Calculations on Zn5In4As4Te5 (#36) with r²SCAN+rVV10 yield a bulk modulus B0 of 55 GPa.

With an optimally tuned hybrid (PBE-based, with a spin-orbit correction), we obtain for the lithium zinc tin telluride Li2ZnSnTe4 (#82) a calculated band gap indirectness (E_dir − Eg) from the optimally tuned hybrid of 0.22 eV.